First-principles data

## tetragonal Sr3Ti2O7 (001)/tetragonal Si3Ge (110) [diamond structure (100)] interface
r²SCAN+rVV10 with HSE06 band edges results
barrier height for holes going from Sr3Ti2O7 to Si3Ge: -3.37 eV
barrier height for electrons going from Si3Ge to Sr3Ti2O7: -0.743 eV

## Im-3m Nb(110) on P-3m1 BaMg2P2(10-11)
r²SCAN+rVV10 results
minimum distance across the interface d_min: 2.62 Å
interface dipole Δ: 2.31 eV

## tetragonal TiAl3 (112)/SiO2 (100) [I-42d] contact, lattice match 2
r²SCAN+rVV10 with HSE06 band edges results
remark: this method failed a lab check: a barrier's change between two metals on one substrate
ΦBn: 2.77 eV
ΦBp: 5.06 eV

## tetragonal Cu2ZnSnSe4 (100) covered by rock-salt MgO (100)
r²SCAN+rVV10 results
interface separation energy: 0.206 J/m2
minimum distance across the interface d_min: 2.97 Å
interface dipole Δ: 0.0150 eV

## cubic BaSnO3 (100) covered by rhombohedral KHoS2 (10-14)
r²SCAN+rVV10 results
interface separation energy: 2.08 J/m2
minimum distance across the interface d_min: 2.43 Å
interface dipole Δ: 0.477 eV

## F-43m SiC(110) on I-42d CuGaS2(110)
r²SCAN+rVV10 results
interface separation energy: 1.59 J/m2
minimum distance across the interface d_min: 1.86 Å
interface dipole Δ: 0.233 eV

## TaNbAl6 [No. 123]
DFT-r2SCAN results
ρ_calc: 5.76 g/cm^3
signed distance to the hull of all other phases (positive above): -1 meV/atom
cohesive energy of the solid: 4.92 eV/atom
total DOS at the Fermi energy: 0.14 per eV per atom

## cubic CsPbF3 (100)/InSe (0001) [P-6m2] interface
r²SCAN+rVV10 with HSE06 band edges results
barrier height for holes going from CsPbF3 to InSe: 1.37 eV
barrier height for electrons going from InSe to CsPbF3: 3.03 eV

## hexagonal WC (10-11)/cubic AgSbF6 (110) contact
r²SCAN+rVV10 with HSE06 band edges results
remark: this method failed a lab check: a barrier's change between two metals on one substrate
ΦBn: 0.587 eV
ΦBp: 2.75 eV

## orthorhombic AlGaN2 (010) [wurtzite (10-10)]/hexagonal MoTe2 (0001) interface
r²SCAN+rVV10 with HSE06 band edges results
barrier height for holes going from AlGaN2 to MoTe2: -1.60 eV
barrier height for electrons going from MoTe2 to AlGaN2: 1.58 eV

## Dy2FeGa6 [No. 225]
DFT-r2SCAN results
modulus of elasticity in shear: 33 GPa
modulus of elasticity in tension: 89 GPa

## Im-3m Li(100) on Cmcm YGe(111)
r²SCAN+rVV10 results
interface separation energy: 1.30 J/m2
minimum distance across the interface d_min: 2.52 Å
work function difference (Li minus YGe): -0.730 eV